Calculated properties

formula; symmetry; theory; result; lab value
hexagonal PdBa2; No. 186; r²SCAN+rVV10; Fermi-level density of states 0.43 per eV per atom; -
monoclinic Zn2Pd2Zr2Mg; No. 12; r2SCAN; formation energy from the elements -0.51 eV atom⁻¹; -
monoclinic SnBaS2; No. 14; r²SCAN+rVV10 shifted to the HSE06 gap; "refractive index extrapolated to infinite wavelength 2.57; high-frequency relative permittivity 6.59; index of refraction at 589 nm 2.85; birefringence Δn at long wavelengths 0.075; 589 nm birefringence 0.070; optical absorption edge at 1 μm⁻¹ (direct transitions only) 2.60 eV"; -
monoclinic EuCl3; No. 11; r²SCAN+rVV10; formation energy from the elements -2.37 eV atom⁻¹; EuCl3 (P63/m): formation enthalpy -220.4 kcal/mol (298 K, critical evaluation of experiments)
monoclinic Np2KRb3Te6; No. 12; r²SCAN+rVV10; "average volume of rubidium atoms by Bader partitioning 30.8 Å3; average volume of potassium atoms by Bader partitioning 21.8 Å3; average volume of neptunium atoms by Bader partitioning 23.0 Å3; average volume of tellurium atoms by Bader partitioning 52.4 Å3"; -
cubic IrNiTaMg; No. 216; r2SCAN; "minimum Mg–Ir interatomic distance 2.68 Å; minimum Mg–Ni interatomic distance 2.68 Å; minimum Ta–Ni interatomic distance 2.68 Å"; -
rhombohedral Y8Ge3SeS4; No. 166; r2SCAN; "unscreened Drude ħω_p 3.64 eV; lowest plasmon frequency 16.52 eV; fraction of incident sunlight absorbed by an opaque specimen 62 %; daylight transmission at 10 nm thickness 46 %; hyperbolic bandwidth 0.00 eV; ⟨ε_2^inter⟩ (800–2500 nm) 5.7"; -
monoclinic CoFe3As4; No. 6; r2SCAN; "iron 3d density of states at the Fermi energy per eV per iron atom 0.52; cobalt 3d density of states at the Fermi energy per eV per cobalt atom 0.46; arsenic 4s density of states at the Fermi energy per eV per arsenic atom 0.026; arsenic 4p density of states at the Fermi energy per eV per arsenic atom 0.13"; -
monoclinic SnY2S4; No. 12; r²SCAN+rVV10; "slope of E_g versus pressure -85.9 meV/GPa; calculated band-gap deformation potential dE_g/d ln V 4.39 eV; calculated dE_g^dir/d ln V 4.68 eV; modulus of hydrostatic compression 51.1 GPa"; -
tetragonal GaInZnPd; No. 107; r2SCAN; "400–700 nm absorption cross section per volume of a sphere in water in the small-particle limit 14 μm²/μm³; 700–1350 nm absorption cross section per volume of a sphere in water in the small-particle limit 3.0 μm²/μm³"; -
orthorhombic Ac2LiCsS4; No. 63; r²SCAN+SOC; "magnitude of the valence-band spin splitting 0.00 meV; spin-splitting coefficient α_VB 0.00 eV Å; energy separation of the spin-split conduction bands 0.00 meV; spin-splitting coefficient α_CB 0.00 eV Å"; -
orthorhombic AgCaSrSi3; No. 69; r2SCAN; (ρλ)_max (worst transport axis) 130 ×10⁻¹⁶ Ω m²; -